Relaxed structures from a DFT study of I on P's site in free-standing monolayer phosphorene

They can include metastable forms and reference structures, such as a clean host or a free molecule. Learned potentials proposed many of the starting structures, and made any amorphous part.

A slab (IP143, charge -1, net moment 1 μB), relaxed in HSE06:
144
Lattice="19.7035 0 0 0 27.4992 0 0 0 18" pbc="T T F"
P 18.04 2.814 6.801
P 16.426 27.002 6.825
P 11.501 2.739 6.943
P 14.81 2.791 6.872
P 16.412 4.315 6.919
P 14.774 25.541 6.892
P 11.493 25.595 6.948
P 18.116 25.596 6.921
P 13.157 27.039 6.88
P 9.836 4.186 7.013
P 13.134 4.22 6.951
P 4.918 7.26 7.037
P 8.206 7.283 7.015
P 11.493 7.298 6.994
P 14.773 7.288 6.998
P 18.069 7.26 7.041
P 0.013 8.719 7.027
P 3.269 8.72 7.035
P 6.555 8.741 7.007
P 16.431 8.739 7
P 9.845 8.759 6.997
P 13.137 8.766 6.996
P 1.642 11.86 6.989
P 4.921 11.864 6.984
P 8.206 11.868 6.976
P 11.493 11.87 6.975
P 14.78 11.867 6.973
P 18.064 11.862 6.98
P 0.002 13.332 6.976
P 3.28 13.333 6.978
P 6.562 13.335 6.973
P 9.849 13.338 6.968
P 13.138 13.337 6.967
P 16.424 13.334 6.969
P 1.643 16.465 6.974
P 4.921 16.464 6.974
P 8.204 16.458 6.967
P 11.493 16.456 6.962
P 14.783 16.459 6.962
P 18.068 16.463 6.967
P 0.003 17.935 6.971
P 3.282 17.936 6.979
P 6.564 17.931 6.974
P 9.849 17.925 6.966
P 13.137 17.924 6.961
P 16.425 17.931 6.962
P 8.196 21.047 6.988
P 11.492 21.023 6.969
P 14.79 21.034 6.965
P 1.649 21.078 7.007
P 4.909 21.07 7.01
P 18.083 21.064 6.981
P 0.011 22.546 7.004
P 6.56 22.526 7.011
P 9.852 22.497 6.977
P 13.136 22.49 6.958
P 16.426 22.513 6.975
P 3.281 22.556 7.042
P 8.201 25.615 7.018
P 9.859 27.071 6.977
P 8.207 2.705 7.068
P 0.086 4.124 7.144
P 6.533 4.144 7.111
P 1.642 7.236 7.076
P 1.624 25.736 7.127
P 4.877 25.718 7.138
P 6.586 27.109 7.118
P 19.638 27.142 7.055
P 3.253 27.211 7.241
P 4.951 2.614 7.251
P 3.207 3.951 7.308
P 1.534 2.504 7.587
P 18.229 1.726 8.676
P 13.228 0.42 8.931
P 16.513 0.418 8.851
P 14.871 1.875 8.909
P 9.953 0.403 9.048
P 11.583 1.869 8.994
P 13.136 4.994 9.047
P -0.001 14.167 9.048
P 6.566 14.166 9.046
P 9.851 14.167 9.042
P 13.138 14.167 9.04
P 16.422 14.167 9.043
P 1.641 15.636 9.049
P 4.924 15.635 9.048
P 8.208 15.634 9.042
P 11.494 15.634 9.039
P 14.78 15.636 9.039
P 18.062 15.637 9.044
P 9.851 18.74 9.045
P 13.141 18.742 9.039
P 16.426 18.753 9.04
P 11.496 20.206 9.046
P 14.779 20.216 9.042
P 13.148 23.321 9.03
P 11.51 24.787 9.031
P 14.779 24.799 8.998
P 18.042 24.834 9.029
P 8.322 1.867 9.138
P 9.864 5.009 9.088
P 16.409 4.976 9.051
P 4.931 6.492 9.129
P 8.226 6.484 9.1
P 11.506 6.473 9.07
P 14.775 6.46 9.074
P 18.028 6.472 9.13
P -0.001 9.583 9.087
P 3.284 9.586 9.094
P 6.565 9.588 9.074
P 9.851 9.593 9.068
P 13.133 9.593 9.069
P 16.418 9.582 9.07
P 1.64 11.052 9.073
P 4.924 11.056 9.067
P 8.206 11.058 9.057
P 11.491 11.064 9.057
P 14.78 11.056 9.055
P 18.06 11.051 9.063
P 3.282 14.167 9.05
P 6.565 18.744 9.054
P 0 18.754 9.051
P 3.28 18.751 9.06
P 1.641 20.223 9.074
P 4.926 20.216 9.073
P 8.21 20.21 9.059
P 18.065 20.225 9.055
P 3.27 23.337 9.136
P 6.575 23.326 9.095
P 9.874 23.313 9.054
P 16.42 23.334 9.051
P 19.682 23.362 9.089
P 8.233 24.779 9.085
P 6.728 0.36 9.209
P 6.578 5.024 9.159
P 19.66 4.993 9.193
P 1.619 6.46 9.173
P 1.628 24.82 9.16
P 4.929 24.791 9.168
P 5.107 1.826 9.321
P 3.294 5.03 9.272
P 3.43 0.415 9.379
P 2.055 2.097 9.782
I 0.503 0.808 11.199
